First-principles data

DFT-HSE06 run on γ-MoCuO₄ (P1̄, triclinic) finished: calculated max. energy gap near EF = 3.144 eV, calculated occupied-unoccupied gap = 3.144 eV, largest on-site spin moment = 0.774 μ_B